Simulation summary

the bismuth selenide Bi2Se (P-3m1, no. 164) was studied in r2SCAN+rVV10, where its volume per atom equals 31.7 Å^3/atom. Within DFT (r2SCAN), a (021) slab of Y-Ni compound Y3Ni4 (Cmcm, no. 63) is found to have an E_surf of 1.22 J/m².